Compound, Symmetry, Method, Remark, Mixing energy relative to MgAg₂Zn and MgPd₂Zn in the P4/mmm structure [meV per atom]
orthorhombic MgAgPdZn, "Pmmm, orthorhombic", PET-OMat-S (machine-learned potential), doubtful: the cell and its end members may not have kept one structure, 11.54
Mg2Ag3PdZn2, Fmmm, PET-OMat-S (machine-learned potential), doubtful: the cell and its end members may not have kept one structure, 8.445